{"compound": "Ge(111) with a single hydrogen atom chemisorbed on each first-layer germanium atom", "system": "etch step (*Ge)GeF3 + H2O(g) → *GeH + GeF3(OH)(g) (H2O breaking the last Ge-Ge back bond), 1.25 nm² cell", "method": "r2SCAN+rVV10", "remark": "this method missed its lab check on barriers", "activation energy from the adsorbed state [eV]": 2.18, "relative TS energy (separated reactants = 0) [eV]": 1.79, "backward barrier from the surface-bound products [eV]": 1.40, "overall reaction barrier, taken as the greatest climb from any state to a later one on the energy profile including desorption [eV]": 2.18}
{"compound": "complex of the products In(N(CH3)2)F2 and Al(N(CH3)2)2F formed in the gas-phase ligand exchange of InF3 with Al(N(CH3)2)3", "system": "singlet", "method": "r2SCAN-D4//ωB97X-D3(BJ)", "remark": "not checked against measurements", "relative enthalpy at 298 K (vs. separated reactants) [kJ/mol]": -325.2}